CuSc$_2$Te$_2$F$_4$ in I4mm; r2SCAN+rVV10; V/N 21 Å³ per atom
Sc$_6$Zr$_3$Ru$_4$Cd$_2$Zn$_3$ in P$\bar{3}$m1; r2SCAN+rVV10; bulk modulus B$_0$ 115 GPa
GeSb$_2$Se$_6$ in P$\bar{1}$; r2SCAN+rVV10; volumetric mass density 5.37 g cm⁻³; decomposition energy ΔE$_d$ (compound minus competing phases) 38 meV per atom; E$_{coh}$ 3.10 eV per atom
Ti$_4$VN$_4$ in I4/m, no spin; r²SCAN; V/N 10 Å³ per atom